Computed values

Within r2SCAN, AsIn<sub>2</sub>N<sub>8</sub>PZn<sub>4</sub> (No. 6) (remark: doubtful: it includes the strain energy of another functional's geometry) is found to have a mixing energy relative to Zn<sub>2</sub>InPN<sub>4</sub> and Zn<sub>2</sub>InAsN<sub>4</sub> in the Pmn21 structure of 4.251 meV/atom.